First-principles data

HfO2 on Si(001), O atom (bonded to 2 Hf at 1.94 to 1.97 Å with an angle of 136°; 2.4 Å from the defect's centre; 7.0 Å into the amorphous HfO2 from the interface) at an O vacancy (charge 0; 5.3 Å into the amorphous HfO2 from the interface) in a stack / PBEsol ΔSCF on HSE06 geometries (remark: atoms' shifts narrowly missed their lab check; one small model of the interface) / ΔBE (O 1s, same atom, with defect minus without) -0.17 eV / initial-state O 1s binding energy shift relative to the same atom in the defect-free structure -0.01 eV / core-hole screening contribution to the O 1s shift with respect to the same atom in the absence of the defect -0.16 eV
amorphous-phase In2O3, In atom (bonded to 6 O; 2.84 Å from the defect) at interstitial H (charge -1; as H on metal; nearest metals In at 1.9 Å, In at 2.0 Å, In at 2.8 Å, In at 3.3 Å and In at 3.6 Å) / r2SCAN meta-GGA (remark: such values missed their lab check, which had only other elements; a learned potential made the glass; usually not the lowest form at this charge) / ¹¹⁵In quadrupole coupling C_Q (eQV_zz/h) -260 MHz / asymmetry parameter of the nuclear quadrupole interaction 0.76
hydroxylated α-cristobalite SiO2(101) (single silanols, 4.9 OH/nm²), band of the Si-O stretch of OH bonded to Si (mixed with the bend of OH bonded to Si; motion of the slab's own bonds; the lower in wavenumber of 2 such; one mode per cell) at the reacting site after the step O-SiMe3* + BCl3 → O-BCl2* + SiMe3Cl (earlier: SiMe3(NMe2) binds at O-H and loses NMe2 as HNMe2), cell area 1.6 nm² / rev-vdW-DF2 (remark: the product may have lower forms) / d_avg of the bonds involved in the stretching mode 1.645 angstrom
Ir(111), with a quarter layer of O in fcc hollows (2×2), band of the Ru-C stretch of CH bonded to two C and Ru (mixed with the skeletal bend at C bonded to three C and Ru; skeletal bend at CH bonded to two C and Ru; 5 modes per cell) at the reacting site after the step Ru(EtCp)2 → C14H17Ru* + H* (Ru(EtCp)2 dissociates at a C-H bond of an ethyl's CH3), 1.0 nm² cell / r2SCAN+rVV10 (remark: such values missed their lab check in r2SCAN+rVV10; the product may have lower forms) / lower end of the band's harmonic frequency range 351 1/cm / upper end of the band's harmonic frequency range 429 1/cm